Simulation summary

Crystal	System	Functional	Remark	Apparent activation energy relative to the separated neutral dangling bond and gas-phase NH₃ [eV]	Energy of the reaction-path end point relative to the neutral dangling bond and NH₃ at infinite separation [eV]
Si₂Ge≡Si• centre near the interface of SiO₂ on Si₀.₅Ge₀.₅(001) pseudomorphically strained to Si	0.8 Å into the Si0.5Ge0.5 from interface 2, total charge 0, reaction: Si• + NH3 → Si-NH2 + H	r2SCAN+rVV10	one path at one site in one model; the bonds that change differ from those named; the released atom ends up bonded, not free; not checked against measurements	0.99	0.13